Calculated properties

AuO2F6 (P-1), at 1.5 GPa by rev-vdW-DF2 (remark: doubtful: the average over energy may be far from the value at the Fermi level itself, and can even change the other way) -> average DOS within approximately ±0.2 eV of the Fermi level 0.947 states/eV per atom